{"formula": "monoclinic ZrO2", "sg": "P21/c", "case": "F on O's site next to interstitial H, charge +1, spin 1/2, on the O site with 3 Zr at a mean 2.09 Å, about C1 symmetry, nucleus: Zr with 7 O at 2.07 to 2.31 Å, 3.31 Å from the atom with the most spin", "xc": "HSE06", "remark": "hardly checked against measurements for such a metal; this charge is never the stable one; the orbital term is left out, and may be large; the isotropic part lacks core polarization", "b(⁹¹Zr) (axial hf coupling, A∥ = a + 2b) [MHz]": -1.60}